ordered In0.375Ga0.125Al0.5P (space group P3m1, no. 156), Ge at the Al position (site 2 of 4), 1-in-12 replacement / r2SCAN (remark: doubtful) / net spin moment of the cell 0.250 μB / largest spin moment on one atom 0.038 μB
Sc4Au3In (space group R-3m), (11-20) surface, 9.6 Å film / HSE06 / work function 3.84 eV
Cu3Ag2F8 (space group C2/m, no. 12), (1 1 0) face, 10.2-Å-thick slab / PBEsol+U / net moment 0.23 μB/atom
Sc6TeSSe (space group Cm, no. 8) / r2SCAN / energy of formation -1.10 eV/atom
GaAcF6 (space group R-3m, no. 166), (11-20) face, 3.6-Å-thick slab / PBEsol / surface energy 0.40 J/m2
BiFeO4 (space group I41md, no. 109), neutral Bi-on-Fe antisite defect, cell size N_atoms = 36 / r2SCAN (remark: doubtful: the cells may be in different spin or electronic states, so their differences needn't come from the stated change) / density of states within about 0.4 eV of the Fermi level 0.182 states/eV per atom / spin polarisation near the Fermi level -9.57 % / net spin moment of the cell 15.86 μB / largest spin moment on one atom 3.818 μB
Ta2Ti3C5 (space group Immm), (001) surface, 7.7 Å film / PBEsol+DMFT / largest lasting moment of a d shell in the paramagnet 0.085 μB / largest instantaneous moment of a d shell 1.530 μB / mass enhancement of the quasiparticles 1.084
HfLaGe3 (space group P63/mmc, no. 194), (11-20) face, 6.4-Å-thick slab / PBEsol / surface energy 1.39 J/m2
BaFe2H6 (space group P6/mmm), (10-11) surface, 9.2 Å film / HISS / largest spin moment on one atom 2.962 μB
KH4F5 (space group I41/a), Se substituting for F (3-fold site), 1 in 20 / PBEsol / lattice constant a 6.415 Å / mean distance from the doped site to its nearest neighbour 1.487 Å
CdO, film, in (110) orientation,, about 11 Å thick, with mercury in place of the outermost cadmium / r2SCAN / density of states within about 0.2 eV of the Fermi level 0.126 states/eV per atom
Ag2AuSr (space group R3m, no. 160), (11-20) face, 9.3-Å-thick slab / HSE06 / density of states within about 0.2 eV of the Fermi level 0.300 states/eV per atom
LiLuTe2 (space group R-3m), (11-20) surface, 10.5 Å film / vdW-DF2 / ionization energy 4.79 eV
Cu5Mo (space group P2/m, no. 10) / r2SCAN / density 9.303 g/cm³ / mean distance to the nearest neighbour 2.498 Å / mean distance from Mo to its 12 nearest neighbours 2.647 Å
LiGe2As3 (space group Imm2, no. 44) / HSE06 / volume 23.0 Å³/atom
alpha-V2O5 (space group Pmmn), Sc substituting for V, 1 in 8 / HSE06 / computed widest gap near the Fermi level 2.925 eV / computed gap between filled and empty levels 2.925 eV / net spin moment of the cell 2 μB / largest spin moment on one atom 1.621 μB; vs measured: undoped V2O5 (Pmmn): band gap 2.23 eV
InNiLa (space group P31m, no. 157), Pd at the Ni position (6-fold site), 1-in-9 replacement / PBEsol / density of states within about 0.4 eV of the Fermi level 0.713 states/eV per atom
MoW4Ta2 (space group Cm, no. 8), (0 1 0) face, 11.2-Å-thick slab / HSE06 / work function 4.83 eV
FeMn3Y2Si4 (space group P-4m2, no. 115), Co at the Fe position, 1-in-4 replacement / PBEsol / density of states within about 0.4 eV of the Fermi level 0.620 states/eV per atom / spin polarisation near the Fermi level -19.10 % / largest spin moment on one atom 1.993 μB
SnIn2 (space group C2/m, no. 12), (1 1 0) face, 8.4-Å-thick slab / r2SCAN / density of states within about 0.2 eV of the Fermi level 0.372 states/eV per atom
W2MgCaO8 (space group I-4, no. 82) / PBEsol (remark: doubtful: the cell is unstable against strain in DFT) / shear modulus (Hill average) 13.54 GPa / Young's modulus (Hill average) 38.67 GPa / Poisson's ratio (Hill average) 0.429
MoW2Nb (space group F-43m, no. 216), (1 1 0) face, 4.5-Å-thick slab / TASK (remark: doubtful) / density of states within about 0.2 eV of the Fermi level 0.736 states/eV per atom
AlNb2C MAX phase (space group P63/mmc, no. 194), Pb at the Nb position, 1-in-16 replacement / HSE06 / density of states within about 0.4 eV of the Fermi level 0.306 states/eV per atom
Cu4PdY5 (space group P4/mmm, no. 123), (1 1 0) face, 4.9-Å-thick slab / r2SCAN / mean distance to the nearest neighbour 2.744 Å / distance between the film's outermost nuclei 2.576 Å / shortest distance between two atoms 2.724 Å